Calculated properties

With PBEsol ΔSCF on r²SCAN+rVV10 geometries, we obtain for a Hf atom (bonded to 3 N and 5 C, and to F of the surface) of intact adsorbed HfCp(NMe2)3 on amorphous HfO2 with a surface fluorine density of 6.7 nm⁻² (coverage 0.84 per nm²) (remark: its lab check passed, but had no case like this; one small patch, and a learned potential made the glass; the surface is metastable, as it has a lower form; its calibration, in a metal, may not carry over; less sure for a transition metal in a compound) a binding energy Eb of the hafnium 4f7/2 level with respect to the vacuum level of the surface without adsorbates (calibrated to one measured line) of 21.72 eV.